Calculated properties

BaIn2B2O7 (Cmcm) (on the lattice of BaGa2B2O7) was studied in HSE06, where its calculated energy gap equals 4.73 eV.
C2N2O6S2 (C2/c) was studied in HSE06+D3(BJ), where its calculated energy gap equals 5.38 eV.
LaY2O4 (Cmcm) (lattice parameters set to LaSc2O4 values) was studied in HSE06, where its calculated energy gap equals 0.00 eV.
Within WC, LaSH (P-6m2) is found to have a calculated energy gap of 1.82 eV.
titanium orthosilicate (Pmmm) (-3% biaxial strain parallel to (001), zero out-of-plane strain) was studied in PBEsol, where its calculated energy gap equals 1.22 eV.
A sheet of BiSbSeTe2 was studied in PBEsol, where its calculated energy gap equals 0.75 eV.
Sc4AsS4 (C2/m) (uniaxially strained by +4.5% along [100]) was studied in HSE06, where its calculated energy gap equals 0.00 eV.
strontium nickelate (P63mc) (-2.25% biaxial strain parallel to (11-20), zero out-of-plane strain) was studied in SCAN0, where its calculated energy gap equals 4.08 eV.
Within PBEsol, In3NAsSb (Cm) (Cm order with 33% unlike pairs) is found to have a calculated energy gap of 0.00 eV.
Within r²SCANh, Pb3SeTe2 (P-3m1) is found to have a calculated energy gap of 1.17 eV.
Within rVV10, Zr2IrNi3Si4 (P-4m2) (-0.5% biaxial strain in the (001) plane) is found to have a calculated energy gap of 0.00 eV.
Cu4AgAl5 (P4/mmm) (uniaxially strained by -2.4% along [110]) was studied in HSE06, where its calculated energy gap equals 0.00 eV.